First-principles data

| crystal | case | method | remark | result |
|---|---|---|---|---|
| dissociation of InCl3(CO)⁻ into InCl2(CO)⁻ and Cl in the gas phase | - | ωB97M-V//ωB97X-D3(BJ) | not checked against measurements; the ion is at best metastable | dissociation energy at 0 K 2.59 eV |
| an isolated pair of neutral Mo and Pt atoms | lowest electronic state found, relative to the separate atoms | scalar-relativistic CCSD(T) | not checked against measurements | interaction energy at a separation of 0.9 Å 405.3 eV; interaction energy at a separation of 1 Å 244.3 eV |